DFT results

DFT (PBEsol) gives a (110)-oriented slab of SrF₂ (≈8 Å thick, Sr → Pb substitution at the outermost Sr sites) a valence band maximum below the vacuum level of 6.17 eV.
MACE-MPA-0 (machine-learned potential) gives a neutral Mo-on-Hf antisite in HfZrMo4 (space group F-43m) (24-atom cell, from the pure elements) a formation energy of 1.68 eV.
DFT (PBEsol) gives the (0001) face of ilmenite-type MgTiO₃ (18.5 Å thick film) an E_vac − E_CBM of 2.36 eV.
DFT (PBEsol) predicts that an Au atom occupying an Ag lattice site in AgMg₂GaS₄ (space group Pmn2₁) (1 out of 4) has a substitution energy of 0.60 eV.
PBE+D3 predicts that Sr₆PbSnO₂ (space group P4/mmm) has a formation energy per atom of -1.55 eV per atom.
DFT (PBE) gives YZrCo₆B₄ (space group P6/mmm) a formation energy per atom of -0.53 eV per atom.
PW91 gives the (100) surface of Mg2SnSiN4 (space group I-4) (7.1 Å film) a theoretical band gap of 0.00 eV.
DFT (PBE) predicts that W₂MoSi₆ (space group C222) (remark: doubtful: it includes the strain energy of another functional's geometry) has a formation energy per atom of -0.34 eV per atom.
MS2 gives a P atom occupying a Ge lattice site (next to 4 Si) in Si₃Ge₂Sn (space group P3m1) (biaxially strained by +1% in the ordered crystal's own (0001) plane, 1 out of 8) (remark: doubtful: the moment doesn't fit the electron count, so bands are partly filled on this k-mesh) a total spin moment m_s of the cell of 0.518 Bohr magnetons and a largest on-site spin moment of 0.028 Bohr magnetons.
DFT (PBEsol) predicts that a sheet of CrBr3 has a ⟨d_NN⟩ of 2.478 Å, a thickness between the outermost atoms of 2.836 Å, a cell length a of 6.289 Å and an average nearest-neighbor distance around Br (CN = 2) of 2.478 Å.
SevenNet-0 (machine-learned potential) gives Fe₄Ni (space group Fmmm) a volume of 11.4 Å^3/atom.
PET-OMat-S (machine-learned potential) gives the (001) face of MnP-type NiSi (space group Pnma) (5.6 Å thick film) an E_surf of 1.79 J/m^2.